Task: estimate the LDA result for Cu13Ta6Nb6O36 (C2/m, No. 12) (compare: mixture).
Answer: calculated Eg (LDA) 0.00 eV

Q: What does LDA give for Zr21Si6C6N22 (P-3m1, No. 164) (compare: mixture)?
A: The calculated Eg (LDA) is 0.00 eV.